Relaxed structures from a DFT study of B on Si's site next to Sc on Si's site in SiC (P63mc); 4H polytype

They can include metastable forms, forms that only their symmetry keeps from distorting, and reference structures, such as a clean host or a free molecule. Many lattices were held, and may come from another functional. Learned potentials proposed many of the starting structures, and made any amorphous part.

A supercell with the defect (1 B, 48 C, 1 Sc and 46 Si atoms), relaxed in r2SCAN:
96
Lattice="9.2337 5.3311 0 -9.2337 5.3311 0 0 5.3311 10.0772" pbc="T T T"
Si -4.628 2.677 0.009
Si 1.539 2.688 0.003
Si 4.613 2.743 0.029
Si -3.088 5.347 0
Si 3.101 5.346 0.012
Si -6.176 5.359 0
Si -1.477 8.005 0.002
Si 1.589 7.971 0.012
Si -0.03 10.506 0.027
B 5.996 5.444 0.141
C 6.118 5.348 1.814
C 1.541 2.667 1.891
C -6.165 5.344 1.882
C -3.084 5.337 1.889
C -0.005 5.336 1.891
C 3.068 5.334 1.901
C -4.597 8.025 1.889
C -1.535 8.001 1.886
C 1.544 7.994 1.904
C 4.607 8.002 1.896
C -0.015 10.645 1.898
C -1.544 2.651 1.974
Si -0.011 1.78 2.521
Si -4.625 4.443 2.506
Si -1.541 4.42 2.502
Si 1.532 4.445 2.522
Si 4.617 4.471 2.523
Si -6.155 7.117 2.513
Si -3.066 7.111 2.515
Si -0.001 7.107 2.53
Si 3.08 7.108 2.534
Si 6.152 7.108 2.519
Si -1.579 9.78 2.506
Si 1.537 9.771 2.528
C -1.545 4.444 4.406
C 1.537 4.436 4.419
C -6.148 7.104 4.404
C -3.078 7.11 4.408
C -0.004 7.103 4.433
C 3.078 7.102 4.427
C 6.144 7.094 4.42
C -4.621 9.771 4.421
C -1.554 9.761 4.427
C 1.537 9.768 4.42
C 4.601 9.764 4.391
C 0.013 12.424 4.417
Si -3.099 5.324 4.983
Si -0.008 5.317 5.032
Si 3.074 5.327 5.047
Si -7.69 7.986 5.033
Si -4.62 7.992 5.039
Si 1.541 7.992 5.043
Si 4.619 7.995 5.037
Si 7.696 7.989 5.013
Si -3.088 10.661 5.046
Si -0.005 10.657 5.039
Si 3.079 10.66 5.038
Si -1.546 7.976 5.071
C 6.1 10.64 6.837
C -0.006 5.295 6.926
C -4.626 7.98 6.925
C 1.545 7.986 6.925
C 4.628 8.002 6.937
C -6.162 10.661 6.943
C -3.082 10.661 6.925
C -0.008 10.654 6.923
C 3.079 10.656 6.933
C -1.531 13.319 6.91
C 1.553 13.309 6.917
C -1.552 7.94 7.034
Si -1.608 6.066 7.507
Si 6.179 8.912 7.51
Si 0.021 14.176 7.548
Si 1.516 6.214 7.554
Si -6.155 8.879 7.562
Si -3.123 8.899 7.578
Si 0.028 8.89 7.581
Si 3.084 8.885 7.559
Si -1.544 11.547 7.553
Si 1.542 11.539 7.563
Si 4.622 11.537 7.584
Si -4.616 11.563 7.559
C -3.216 8.978 9.416
C 0.117 8.958 9.418
C 6.423 9.192 9.391
C 7.38 10.79 9.393
C -1.551 11.571 9.449
C 0.082 14.123 9.445
C 1.452 6.223 9.452
C -6.155 8.904 9.458
C 3.115 8.905 9.454
C 4.683 11.524 9.508
C -4.604 11.643 9.455
C 1.572 11.558 9.457
Sc -1.591 7.73 9.906
Si 0.013 10.669 10.074

A supercell with the defect (1 B, 48 C, 1 Sc and 46 Si atoms), relaxed in HSE06:
96
Lattice="9.2337 5.3311 0 -9.2337 5.3311 0 0 5.3311 10.0772" pbc="T T T"
Si -4.626 2.674 0.006
Si 1.532 2.686 0.002
Si 4.57 2.712 0.044
Si 3.103 5.347 0.011
Si -6.181 5.352 -0.001
Si -1.472 8.018 -0.001
Si 1.594 7.967 0.012
Si -0.027 10.503 0.022
B 5.989 5.425 0.136
C 6.119 5.346 1.811
C 1.541 2.665 1.89
C -6.166 5.341 1.881
C -3.083 5.335 1.888
C -0.005 5.334 1.889
C 3.069 5.332 1.9
C -4.597 8.022 1.891
C -1.534 8.002 1.884
C 1.546 7.991 1.905
C 4.608 8 1.895
C -0.014 10.644 1.895
C -1.544 2.646 1.973
Si -0.011 1.777 2.522
Si -4.624 4.439 2.504
Si -1.54 4.416 2.5
Si 1.532 4.444 2.52
Si 4.619 4.472 2.522
Si -6.159 7.112 2.516
Si -3.062 7.108 2.512
Si 0 7.105 2.528
Si 3.082 7.107 2.534
Si 6.152 7.104 2.52
Si -1.579 9.781 2.505
Si 1.536 9.768 2.527
C -1.544 4.443 4.404
C 1.538 4.435 4.417
C -6.148 7.102 4.404
C -3.077 7.111 4.404
C -0.003 7.102 4.431
C 3.081 7.101 4.428
C 6.145 7.093 4.421
C -4.62 9.77 4.419
C -1.553 9.761 4.425
C 1.538 9.767 4.419
C 4.601 9.763 4.39
C 0.014 12.423 4.417
Si -3.098 5.325 4.978
Si -0.006 5.316 5.029
Si 3.075 5.326 5.046
Si -7.689 7.985 5.033
Si -4.618 7.992 5.037
Si 1.542 7.991 5.042
Si 4.622 7.995 5.04
Si 7.697 7.989 5.012
Si -3.086 10.66 5.046
Si -0.005 10.656 5.039
Si 3.079 10.658 5.037
Si -1.545 7.976 5.069
C 6.101 10.646 6.829
C -0.003 5.295 6.923
C -4.625 7.98 6.923
C 1.546 7.986 6.924
C 4.633 8.006 6.945
C -6.16 10.661 6.943
C -3.081 10.661 6.925
C -0.008 10.654 6.923
C 3.08 10.656 6.932
C -1.53 13.32 6.91
C 1.556 13.309 6.916
C -1.55 7.94 7.029
Si -1.605 6.067 7.501
Si 6.187 8.924 7.513
Si 0.023 14.177 7.548
Si 1.517 6.214 7.553
Si -6.153 8.878 7.561
Si -3.121 8.897 7.576
Si 0.027 8.89 7.579
Si 3.084 8.885 7.556
Si -1.544 11.55 7.552
Si 1.543 11.539 7.562
Si 4.623 11.538 7.583
Si -4.614 11.563 7.557
C -3.211 8.974 9.415
C 0.11 8.955 9.417
C 6.496 9.275 9.377
C 7.383 10.769 9.378
C -1.554 11.579 9.448
C 0.094 14.121 9.444
C 1.453 6.222 9.451
C -6.152 8.902 9.457
C 3.112 8.905 9.452
C 4.685 11.522 9.506
C -4.605 11.637 9.455
C 1.572 11.554 9.456
Sc -1.597 7.712 9.906
Si -3.085 10.674 10.076
Si 0.011 10.669 10.072

A supercell with the defect (1 B, 48 C, 1 Sc and 46 Si atoms), relaxed in PBEsol:
96
Lattice="9.2337 5.3311 0 -9.2337 5.3311 0 0 5.3311 10.0772" pbc="T T T"
Si 1.533 2.684 0.004
Si 4.589 2.721 0.037
Si -3.083 5.341 0
Si 3.101 5.346 0.011
Si -1.475 8.018 0.001
Si 1.596 7.968 0.014
Si 4.611 8 0.007
Si -0.029 10.509 0.022
B 5.984 5.426 0.14
C 6.119 5.346 1.805
C 1.542 2.666 1.891
C -6.164 5.343 1.88
C -3.083 5.336 1.889
C -0.005 5.336 1.89
C 3.068 5.332 1.9
C -4.594 8.024 1.89
C -1.533 8.003 1.885
C 1.547 7.992 1.905
C 4.608 7.999 1.895
C -0.013 10.645 1.897
C -1.543 2.648 1.958
Si -0.01 1.778 2.517
Si -4.624 4.44 2.504
Si -1.54 4.417 2.496
Si 1.532 4.444 2.52
Si 4.619 4.473 2.524
Si -6.155 7.114 2.513
Si -3.062 7.11 2.513
Si 0 7.107 2.529
Si 3.083 7.107 2.535
Si 6.153 7.104 2.515
Si -1.58 9.783 2.505
Si 1.537 9.77 2.527
C -1.543 4.443 4.401
C 1.539 4.435 4.417
C -6.146 7.103 4.402
C -3.076 7.112 4.404
C -0.003 7.103 4.431
C 3.081 7.101 4.429
C 6.146 7.094 4.418
C -4.619 9.77 4.42
C -1.553 9.76 4.424
C 1.538 9.769 4.419
C 4.6 9.763 4.388
C 0.014 12.425 4.414
Si -3.097 5.325 4.976
Si -0.007 5.317 5.03
Si 3.075 5.326 5.047
Si -7.688 7.986 5.032
Si -4.617 7.991 5.038
Si 1.542 7.992 5.042
Si 4.622 7.996 5.039
Si 7.697 7.99 5.012
Si -3.086 10.66 5.046
Si -0.005 10.657 5.038
Si 3.08 10.659 5.038
Si -1.544 7.976 5.071
C 6.098 10.645 6.829
C -0.003 5.295 6.923
C -4.624 7.979 6.925
C 1.545 7.987 6.924
C 4.632 8.004 6.944
C -6.16 10.66 6.943
C -3.08 10.659 6.926
C -0.01 10.653 6.923
C 3.08 10.656 6.932
C -1.532 13.321 6.911
C 1.556 13.308 6.916
C -1.55 7.938 7.027
Si -1.605 6.069 7.505
Si 6.182 8.923 7.515
Si 0.023 14.177 7.548
Si 1.517 6.214 7.553
Si -6.153 8.878 7.562
Si -3.117 8.894 7.576
Si 0.024 8.888 7.58
Si 3.082 8.884 7.556
Si -1.545 11.55 7.553
Si 1.541 11.538 7.562
Si 4.622 11.537 7.587
Si -4.614 11.561 7.557
C -3.201 8.967 9.419
C 0.102 8.951 9.422
C 6.49 9.284 9.383
C 7.376 10.761 9.381
C -1.555 11.58 9.448
C 0.093 14.122 9.443
C 1.453 6.222 9.451
C -6.147 8.903 9.457
C 3.112 8.904 9.451
C 4.687 11.518 9.508
C -4.603 11.636 9.454
C 1.57 11.554 9.456
Sc -1.596 7.696 9.898
Si -6.178 10.687 10.075
Si 0.008 10.671 10.073

A supercell with the defect (1 B, 48 C, 1 Sc and 46 Si atoms), relaxed in RPBE:
96
Lattice="9.2337 5.3311 0 -9.2337 5.3311 0 0 5.3311 10.0772" pbc="T T T"
Si 1.541 2.687 0.003
Si 4.625 2.749 0.025
Si -3.086 5.345 0.001
Si 3.1 5.346 0.011
Si -1.478 8.008 0.002
Si 1.593 7.97 0.014
Si 4.608 8.004 0.008
Si -0.031 10.506 0.024
B 5.986 5.435 0.143
C 6.119 5.348 1.808
C 1.543 2.668 1.891
C -6.164 5.346 1.88
C -3.083 5.338 1.89
C -0.005 5.337 1.891
C 3.068 5.334 1.901
C -4.592 8.027 1.887
C -1.534 8.003 1.886
C 1.545 7.994 1.906
C 4.608 8.001 1.896
C -0.014 10.647 1.898
C -1.543 2.651 1.967
Si -0.009 1.78 2.519
Si -4.625 4.443 2.504
Si -1.54 4.42 2.5
Si 1.532 4.445 2.521
Si 4.618 4.473 2.525
Si -6.152 7.119 2.51
Si -3.064 7.112 2.515
Si 0 7.108 2.531
Si 3.082 7.108 2.535
Si 6.152 7.106 2.518
Si -1.58 9.783 2.507
Si 1.538 9.773 2.527
C -1.544 4.444 4.404
C 1.538 4.436 4.418
C -6.147 7.104 4.401
C -3.077 7.112 4.407
C -0.003 7.104 4.432
C 3.079 7.101 4.428
C 6.145 7.093 4.419
C -4.62 9.771 4.421
C -1.554 9.76 4.426
C 1.538 9.769 4.419
C 4.599 9.763 4.389
C 0.014 12.424 4.416
Si -3.099 5.325 4.978
Si -0.007 5.317 5.031
Si 3.075 5.327 5.048
Si -7.688 7.986 5.032
Si -4.619 7.992 5.039
Si 1.542 7.993 5.042
Si 4.62 7.995 5.037
Si 7.696 7.989 5.011
Si -3.087 10.66 5.046
Si -0.005 10.657 5.038
Si 3.079 10.661 5.037
Si -1.545 7.975 5.074
C 6.095 10.641 6.833
C -0.004 5.295 6.925
C -4.626 7.979 6.926
C 1.545 7.986 6.924
C 4.628 8.002 6.939
C -6.161 10.661 6.945
C -3.081 10.659 6.926
C -0.01 10.652 6.922
C 3.079 10.657 6.932
C -1.533 13.319 6.911
C 1.554 13.308 6.916
C -1.551 7.936 7.033
Si -1.608 6.065 7.507
Si 6.178 8.914 7.512
Si 0.021 14.176 7.547
Si 1.516 6.214 7.555
Si -6.154 8.879 7.562
Si -3.12 8.895 7.577
Si 0.026 8.888 7.581
Si 3.082 8.885 7.558
Si -1.545 11.548 7.554
Si 1.541 11.538 7.563
Si 4.62 11.538 7.587
Si -4.614 11.561 7.559
C -3.207 8.972 9.42
C 0.11 8.955 9.421
C 6.438 9.224 9.394
C 7.373 10.768 9.388
C -1.553 11.574 9.449
C 0.085 14.12 9.442
C 1.45 6.223 9.452
C -6.151 8.907 9.458
C 3.117 8.905 9.452
C 4.687 11.52 9.509
C -4.6 11.646 9.455
C 1.571 11.556 9.457
Sc -1.591 7.709 9.904
Si -6.175 10.694 10.074
Si 0.011 10.671 10.074
